First-principles data

KZrCl14 [P1] / r2SCAN+rVV10 shifted to the HSE06 gap / refractive index at 589 nm at 33° to the c axis: 1.65 / 589 nm refractive index along an indicatrix axis inclined at 20° to b: 1.84 / refractive index for 589 nm light polarised at an angle of 37° to the a-axis: 2.29
BiMnSe2I [C2/m] / r2SCAN+rVV10 shifted to the HSE06 gap / refractive index at 589 nm at 28° to the c axis: 3.30 / refractive index for 589 nm light polarised at an angle of 42° to the a-axis: 3.70 / 589 nm refractive index along an indicatrix axis inclined at 30° to b: 3.74
Cs2H2F [C2/m] / r2SCAN+rVV10 shifted to the HSE06 gap / refractive index for 589 nm light polarised at an angle of 20° to the a-axis: 1.63 / refractive index nb at 589 nm: 1.64 / refractive index at 589 nm at 17° to the c axis: 1.66
Ba2(CN2)Br2 [C2/m] / r2SCAN+rVV10 shifted to the HSE06 gap / refractive index nb at 589 nm: 1.77 / refractive index at 589 nm at 22° to the c axis: 1.78 / refractive index for 589 nm light polarised at an angle of 15° to the a-axis: 2.01